Calculated properties

AlAuGa5La (P4mm, No. 99) by r2SCAN → volumetric mass density 7.441 g cm⁻³, mean nearest-neighbour (NN) spacing 2.666 Å, length of lattice vector a 4.531 Å, c-axis lattice parameter 7.734 Å, average distance from Ga to its 5 nearest neighbors 2.629 Å, average distance from Al to its 5 nearest neighbors 2.568 Å